DFT results

[RPBE//rev-vdW-DF2] cleavage of hydrogen from surface-bound HCO, with CO and H both staying adsorbed, on RuAl(100) terminated by aluminum (remark: not checked against measurements): reaction energy for separately adsorbed reactants and products = 0.13 eV
[rev-vdW-DF2] the reaction CH3C(CH)N* → CH2C(CH)N* + H* on Mo(111) (remark: not checked against measurements): reaction energy for separately adsorbed reactants and products = 0.14 eV
[RPBE//rev-vdW-DF2] the reaction CH3C(C)C(C)CH2* + O* → CH3C(C)C(C)CH* + OH* on Ru(10-11) (remark: not checked against measurements): reaction energy for separately adsorbed reactants and products = 0.72 eV
[RPBE//rev-vdW-DF2] step CuI* + Si* ⟶ SiI* + Cu* on the Cu(111) slab (remark: this method puts whole depositions too far uphill): reaction energy for separately adsorbed reactants and products = -0.06 eV
[optB88-vdW//rev-vdW-DF2] the reaction SiHCl3* → SiCl3* + H* on W(110) (remark: not checked against measurements): reaction energy for separately adsorbed reactants and products = -2.08 eV
[rev-vdW-DF2//r2SCAN+rVV10] amorphous Al2O3 surface with an OH density of 7.2 nm⁻², reaction [CH3S]* + MoCl5 → Cl* + [CH3S]MoCl4 at a full inhibitor layer of methanethiol (bound by MeSH + OH* → CH3S* + H2O; 4.5 per nm²), less one molecule per cell,, cell footprint 1.11 nm² (remark: not checked against measurements; one patch of a glass that a learned potential made; the slab has a lower form): E(adsorbed products) − E(separated reactants) = -1.60 eV, ΔE_r for non-interacting reactants going to non-interacting products = -0.90 eV
[RPBE//rev-vdW-DF2] the reaction Mo(NH)Br3* + H* → Mo(NH)Br2* + HBr* on Mo/N-terminated β-Mo2N(001) (remark: this method puts whole depositions too far uphill; the program warned about an electronic state): reaction energy for separately adsorbed reactants and products = 2.08 eV
[HSE06-D3(BJ)//r2SCAN+rVV10] amorphous SiO2 surface with an OH density of 4.1 nm⁻², reaction O-H* + MoO2Cl2 → O-MoO2Cl* + HCl at a full inhibitor layer of 1,3-dimethylimidazol-2-ylidene (bound by IMe + H* → C5H9N2*; 0.7 per nm²), cell footprint 1.45 nm² (remark: not checked against measurements; includes a rearrangement of the surface; one patch of a glass that a learned potential made; the slab has a lower form): ΔE_r for non-interacting reactants going to non-interacting products = -0.18 eV
[RPBE//r2SCAN+rVV10] otherwise clean GaN(10-10), reaction H* + H* → H2(g) (recombinative desorption) at two bonded surface atoms (Ga-H and N-H), 1.32 nm² cell (remark: not checked against measurements): reaction energy with products at infinite separation = 1.57 eV, reaction energy to the adsorbed products, before desorption = 1.61 eV, energy of desorption of the gaseous product = -0.04 eV
[r2SCAN+rVV10//rev-vdW-DF2] CHNH* → CH* + NH* over the Si-terminated (011) facet of RhSi (MnP-type structure, b < a < c) (remark: not checked against measurements): reaction energy for separately adsorbed reactants and products = 1.32 eV
[r2SCAN+rVV10] clean, fully strained Si0.75Ge0.25(001)-2×1, lattice-matched in plane to Si (strain −1.0%), reaction As (adatom) + Si (top layer) → As (top layer) + Si (adatom) (an adatom's exchange into the top layer), cell cross-section 2.36 nm² parallel to the surface (remark: not checked against measurements; a bare dimer is flat rather than buckled in some state; one random arrangement of the alloy): energy of reaction = 0.16 eV, reaction energy to the product at the most stable site found = -0.31 eV
[PBE0-D3(BJ) on r2SCAN+rVV10 geometries] amorphous SiOCN network in which 11% of the atoms are hydrogen (simulation cell Si40O40N18C10H14), reaction Si-N + H2O → Si-OH + H-N of one molecule with one Si-N bond, attack at Si bearing 2 O and 2 N, one 1.72 Å bond chosen as representative, leaving N attached to 3 Si with its other bonds 122° and 127° from it (remark: the same calculation in r2SCAN+rVV10 missed its lab check on reaction energies; the glass is a bond-switching model; the attacked bond doesn't fully break): Δ_rE relative to the infinitely separated molecule and glass, negative if exoergic = 1.14 eV